DFT results

r2SCAN+U predicts that CeU2O6 in P-3m1 has a mean atomic volume of 14 Å^3/atom. r2SCAN+rVV10 predicts that Cs2TlTaS4 in P21212 has a ρ_calc of 4.89 g/cm3, an energy above the convex hull of competing phases of 29 meV/atom and an energy of cohesion of 4.34 eV/atom. PBEsol against the same mixture relaxed again gives Li3DyS3 in P-31m (compare: mixture) a formation energy with respect to competing phases (PBEsol) of 44 meV/atom. In the lab, Li2SO4 (monoclinic, P21/c) shows a formation enthalpy of -1437.2 kJ/mol (298 K). GGA-PBE gives Li₂SO₄ in I4̄2d an E_f of -1.9 eV/atom. r2SCAN+rVV10 gives the cesium thorium bromide Cs₂ThBr₆ in Fm3̄m a ρ_calc of 4.73 g/cm3, an energy above the convex hull of competing phases of -70 meV/atom and an energy of cohesion of 3.96 eV/atom. r²SCAN gives MoRhGeAs in P2₁/m a ρ_calc of 9.12 g/cm3, an energy of cohesion of 4.75 eV/atom and a density of states at the Fermi energy of 0.446 per eV per atom. r2SCAN+rVV10 gives VO₂F in Cmcm an E_f of -2.6 eV/atom. r²SCAN gives the lithium aluminum sulfide LiAlS₂ in I4₁/amd a ρ_calc of 2.56 g/cm3, an energy above the convex hull of competing phases of 149 meV/atom and an energy of cohesion of 4.10 eV/atom. GGA-PBE gives Zr₂N₂Te in P3̄m1 an E_f of -1.4 eV/atom. r²SCAN predicts that intermetallic Mn₂Ni₄GaSn in R3̄m has a ρ_calc of 8.63 g/cm3, an energy above the convex hull of competing phases of 19 meV/atom, an energy of cohesion of 4.20 eV/atom and a density of states at the Fermi energy of 0.50 per eV per atom. LAK gives KMgAlP2 in Cccm a mean atomic volume of 24 Å^3/atom. evGW0 from PBE predicts that SiNH in Pca2₁ has an evGW0 direct band gap of 7.98 eV. vdW-DF3-opt2 gives SrIBr in Pnma a ρ_calc of 5.00 g/cm3 and an energy above the convex hull of competing phases of -33 meV/atom. r²SCAN predicts that intermetallic Mn₄FeCo₃ in P4/nmm has a magnetic moment of 0.0 μB per atom. r2SCAN+rVV10 gives LiMnS2 in I-42d a magnetic moment of 0.0 μB per atom. r2SCAN+rVV10 gives the cesium ruthenium oxide CsRuO₃ in P6̄m2 a mean atomic volume of 17 Å^3/atom.